Compound	Symmetry	System	Method	Remark	Result
wurtzite gallium nitride	P63mc	defect pair of a manganese atom occupying a gallium lattice site and a nitrogen vacancy, charge -1, spin 2, about C1 symmetry, nucleus: Ga with 3 N at 1.97 to 2.02 Å, 2.76 Å from the atom with the most spin	DD-PBE0 on HSE06 geometries	may be spin-contaminated	CQ(⁶⁹Ga) 13.2 MHz; integrated spin magnetization in the atom's Voronoi volume -0.193 electrons
β-gallium oxide	-	defect pair of a tin atom occupying a gallium lattice site and a zinc atom occupying a gallium lattice site, charge +1, spin 1/2, on the Ga site with 4 O at a mean 1.84 Å and the Ga site with 6 O at a mean 2.00 Å, about Cs symmetry, nucleus: Ga with 4 O at 1.83 to 1.87 Å, 4.44 Å from the atom with the most spin, mean of 2 alike	HSE06 hybrid DFT	-	CQ(⁶⁹Ga) -15.1 MHz; EFG asymmetry parameter η 0.87; integrated spin magnetization in the atom's Voronoi volume 0.001 electrons; l = 1 component of the spin population in the atom's PAW sphere 0.001 electrons; Nd↑ − Nd↓ in the atom's PAW sphere 0.001 electrons